Calculated properties

Compound	Symmetry	Case	Method	Remark	Result
Mn3Ge	P63/mmc	under uniaxial strain of +2.4% in the [1-100] direction	PBEsol	-	volume per atom 12 Å3/atom
Co2Fe5Pd3	P2/m	-	SevenNet-l3i5 (machine-learned potential)	-	K0 147 GPa
V3Fe4Ga	Pmmm	-	rVV10	-	magnetization M 0.2 Bohr magnetons per atom
Zr6ZnBi2	P-62m	-	HSE06	without LO-TO splitting	top zone-centre optical mode 256 cm⁻¹